ωB97M-V/SMD//B3LYP-D4 gives TS2 of aqueous HF etching of the Y-O bond in Y(OH)2(H2O)-OSi(OH)3, a cluster model of an Y silicate (3 further explicit waters, etchant at 1 mol/L, a path on which the metal first binds the new group; at this point: Y-O breaks) a Y-O Wiberg bond order (bond to the leaving group) of 0.08, an intrinsic atomic orbital charge on the central Y of 1.49 e and an intrinsic atomic orbital charge on the leaving O of -1.05 e.